DFT results

La5AgS8 in I-4 by r²SCAN => theoretical band gap 1.86 eV
PbSi2CGe2 in P3m1, No. 156, +3% biaxial strain parallel to (11-20) by WC => theoretical band gap 0.00 eV
La3Ga2 in I4/mmm, No. 139, -1.5% biaxial strain parallel to (001) by HSEsol (remark: doubtful: it relaxed to a cell whose proportions differ from the given one's by over 8%) => theoretical band gap 0.00 eV
CoIn4 in Pm-3m, No. 221 by HSE06 => theoretical band gap 0.00 eV
Cd2PtAg in P4/mmm by LDA => theoretical band gap 0.00 eV
Sr2Ca2Mg2AsP3 in Cm, No. 8 by r²SCAN => theoretical band gap 1.42 eV
ZrCu2Pb2 in I4/mmm, No. 139, lattice parameters set to ZrCu2Ge2 values by HSE06 => theoretical band gap 0.00 eV
Cu2HgSiSeTe3 in Cm, No. 8, uniaxially strained by -1.2% along [100] by HSE06 => theoretical band gap 0.86 eV